Simulation summary

SiH$_{2}$Cl$_{2}$* → SiH$_{2}$Cl* + Cl* over RuSi(110) in the CsCl structure type, Ru/Si-terminated, carrying 3.1 PF$_{3}$/nm² (supercell area of 0.97 nm²) was studied in rev-vdW-DF2 (remark: the barrier may be too high, as the path starts above the reactants' lowest state), where its Cl-Si separation at the saddle point for the dissociating bond equals 2.48 angstrom, its transition-state imaginary-mode wavenumber with immobile slab atoms, sign dropped equals 41 cm^-1, its net adsorbate charge at the transition state from Bader analysis equals -0.17 e and its zero-point energy correction to the forward activation energy equals 0.03 eV.